Calculated properties

r2SCAN gives TiRh in Cmcm a volume-normalised absorption cross-section of a small spherical particle in water over 400–700 nm of 9.4 μm²/μm³ and a volume-normalised absorption cross-section of a small spherical particle in water over 700–1350 nm of 3.8 μm²/μm³.
r2SCAN+rVV10 predicts that orthorhombic Ag2CsI4Rb in I222 has an E_form of -0.96 eV per atom.
r2SCAN gives rhombohedral IrRh2Sc4 in R-3m an imaginary dielectric function ε_2 (interband only) at 3 eV of 10 and an imaginary dielectric function ε_2 (interband only) at 5 eV of 11.
r2SCAN+rVV10 gives monoclinic C2H4CdCl2N4 in P2_1/c a mean Cd Bader volume of 15.5 Å3, a mean C Bader volume of 5.4 Å3, a mean N Bader volume of 15.7 Å3, a mean H Bader volume of 2.8 Å3 and a mean Cl Bader volume of 29.1 Å3.
r2SCAN predicts that hexagonal GaTi5 in P-62m has a mean Ti Bader volume of 15.6 Å3 and a mean Ga Bader volume of 21.9 Å3.
r2SCAN gives orthorhombic AgCu5Sc6 in Cmmm a width of the hyperbolic region of 0.00 eV and a mean interband ε″ (800–2500 nm) of 21.
r2SCAN predicts that tetragonal TaZn5Zr4 in P4/mmm has an absolute value of the spin moment μ_S at the Ta site (SOC included) of 0.16 μB.
r2SCAN predicts that Ta4CoAs in P4/mcc has a mean interband ε″ (800–2500 nm) of 40.
r2SCAN predicts that Y2Pt8P in Amm2 has an imaginary dielectric function ε_2 (interband only) at 0.5 eV of 73, an imaginary dielectric function ε_2 (interband only) at 0.75 eV of 48, an imaginary dielectric function ε_2 (interband only) at 1 eV of 47, an imaginary dielectric function ε_2 (interband only) at 1.25 eV of 43, an imaginary dielectric function ε_2 (interband only) at 1.5 eV of 35 and an imaginary dielectric function ε_2 (interband only) at 2 eV of 23.
r2SCAN predicts that Rh2TaIn in I4/mmm has a real permittivity ε′ at 633 nm of 17 and an absorptive part ε_2 of the complex permittivity for 633 nm light of 20.
r2SCAN gives monoclinic KO5Rb3Sb2 in Cm an E_form of -1.65 eV per atom.
r2SCAN+U gives Ni3OF5 in P2/m an onset of opposite-spin states below the top of the valence band of 0.68 eV and an opposite-spin CBM relative to the overall CBM of 3.38 eV.
r2SCAN predicts that tetragonal MgPt5Zn4 in P4/mmm has a CIELAB lightness L* of 81, a colour parameter a* of 0.00, a colour coordinate b* of 5 and a CIE 1976 a,b chroma of 5.
r2SCAN predicts that trigonal K3O9Os2Y in P-3m1 has a DOS at E_F of 0.27 per eV per atom.
r2SCAN+rVV10 predicts that monoclinic BiSn4 in P2_1/c has a reflectance at a wavelength of 450 nm of 81 %, a reflectance at a wavelength of 550 nm of 83 %, a reflectance at a wavelength of 633 nm of 85 % and a reflectance at a wavelength of 650 nm of 85 %.
r2SCAN+U+rVV10 predicts that monoclinic Cl8Fe2Rb in C2/m has a mean Rb Bader volume of 27.7 Å3, a mean Fe Bader volume of 10.7 Å3 and a mean Cl Bader volume of 32.3 Å3.